{"formula": "Nb3W3C5", "sg": "Cm", "xc": "PET-MAD-S 1.6 (machine-learned potential)", "volume [Å³ per atom]": 11.4}
{"formula": "Cd2HgSSe2", "sg": "Imm2", "xc": "PET-OMAD-S (machine-learned potential)", "shear modulus (Hill average) [GPa]": 14.63, "Young's modulus (Hill average) [GPa]": 40.23, "Poisson's ratio (Hill average)": 0.375, "longitudinal speed of sound in a polycrystal [km/s]": 3.414, "transverse speed of sound in a polycrystal [km/s]": 1.528, "elastic Debye temperature [K]": 170.7}
{"formula": "ordered Sr0.5Ca0.5TiO3", "sg": "Fm-3m", "xc": "PBEsol+U", "remark": "doubtful: the cell and its end members may not have kept one structure", "energy of mixing from SrTiO3 and CaTiO3 in the Pm-3m structure [meV/atom]": 2.347}
{"formula": "(110)-oriented zinc blende GaN surface", "sg": "F-43m", "case": "8.0 Å film", "xc": "HSE06@PBE", "calculated smallest direct gap [eV]": 2.646, "lab value": "bulk GaN (zincblende, F-43m): band gap 3.3 eV (0 K)"}
{"formula": "KRb2Bi", "sg": "F-43m", "xc": "PET-MAD-S 1.6 (machine-learned potential)", "remark": "doubtful: the cell and its end members may not have kept one structure", "energy of mixing from Rb3Bi and K3Bi in the Fm-3m structure [meV/atom]": -8.052}
{"formula": "gamma-brass Au5Cd8", "case": "neutral Au monovacancy (VAu) (12-fold site), 26-atom cell, Cd-rich", "xc": "PBE+D3(BJ)", "remark": "doubtful: it includes the strain energy of another functional's geometry", "defect formation energy [eV]": 0.38}
{"formula": "ordered InSb0.5As0.5", "sg": "P-4m2", "xc": "DFT (PBEsol)", "remark": "doubtful: the k-mesh, or the interpolation on it, may be too coarse", "shear modulus (Hill average) [GPa]": 18.60, "Young's modulus (Hill average) [GPa]": 49.47, "Poisson's ratio (Hill average)": 0.330, "longitudinal speed of sound in a polycrystal [km/s]": 3.606, "transverse speed of sound in a polycrystal [km/s]": 1.816, "elastic Debye temperature [K]": 192.2}
{"formula": "Ba2ScGaO4F2", "sg": "I4/mmm", "xc": "DFT-LDA", "mean electron mass [electron masses]": 0.50}
{"formula": "(110)-oriented CsCl-type HfRu surface", "case": "9.1 Å film", "xc": "DFT (PBEsol)", "density of states within about 0.2 eV of the Fermi level [states/eV per atom]": 0.609}
{"formula": "(11-20)-oriented GaAlNP surface", "sg": "P3m1", "case": "8.7 Å film", "xc": "HSE03", "electron affinity [eV]": 3.95}
{"formula": "PbAl2O4", "sg": "Ama2", "case": "Ga substitutional on Al (GaAl), 1 in 12", "xc": "HSEsol", "calculated widest gap near the Fermi level [eV]": 5.054, "calculated gap between filled and empty levels [eV]": 5.054}
{"formula": "ordered SnS0.5Se0.5", "sg": "Pmc21", "case": "two-dimensional crystal, 1 layer", "xc": "DFT-LDA", "mean electron mass [electron masses]": 0.13}